| compound | space group | system | functional | result |
|---|---|---|---|---|
| samarium cobalt silicide SmCoSi2 | Cmcm | (110) surface, without spin polarization | r²SCAN | workfunction 3.2 eV |
| intermetallic ScMnInBi3 | P4/nmm | - | r2SCAN+rVV10 | net magnetic moment μ 0.0 Bohr magnetons per atom |
| niobium manganese zinc silicide Nb3Mn3ZnSi2 | P-62c | - | r²SCAN | mean atomic volume 15 Å³ per atom |
| tantalum germanide Ta2Ge | I4/mcm | - | r²SCAN | ρ_calc 14.37 g/cm³; cohesive energy (E_coh) 6.93 eV atom⁻¹; N(E_F) 0.586 per eV per atom |